HSE06+D3 gives TeP$_{2}$O$_{6}$ClF (P3) (remark: doubtful: the cell and its end members may not have kept one structure) a ΔE$_{mix}$ vs. P-3 TeP$_{2}$O$_{6}$F$_{2}$ and P-3 TeP$_{2}$O$_{6}$Cl$_{2}$ of 2.574 meV/atom.